DFT results

compound, system, functional, remark, ⁷¹Ga quadrupolar coupling constant C_Q [MHz]
amorphous InGaZnO4 (a-InGaZnO4), "Ga atom (bonded to 4 O; 3.49 Å from the defect) at an O vacancy (charge 0; the missing O was bonded to 3 In; nearest metals In at 1.7 Å, In at 1.8 Å, In at 2.1 Å, Zn at 3.1 Å and In at 3.2 Å)", LAK on r²SCAN geometries, such values missed their lab check; a learned potential made the glass, -15.4